DFT results

In experiments on AlAs (F-43m), the thermal conductivity is 0.8 W/(cm K) (300 K). With DFT-r2SCAN, we obtain for hexagonal aluminum arsenide (AlAs) in #186 (temperature: 300) a highest principal lattice thermal conductivity (LTC) at 300 K from an r2SCAN phonon BTE calculation of 81.78 W m-1 K-1, a mean κ_lat at 300 K with no phonon–isotope scattering (r2SCAN phonon BTE) of 77.22 W m-1 K-1, a four-phonon scattering rate of heat-carrying phonons normalized to their total rate at 300 K (Boltzmann equation, r2SCAN functional) of 16.6 %, a phonon MFP at 50% of cumulative κL at 300 K from the Boltzmann transport equation with r2SCAN of 374.6 nm, a BTE-calculated LTC along the a axis at 300 K using r2SCAN of 81.78 W m-1 K-1 and a r2SCAN lattice thermal conductivity κL in the b direction at 300 K from the phonon Boltzmann equation of 81.78 W m-1 K-1.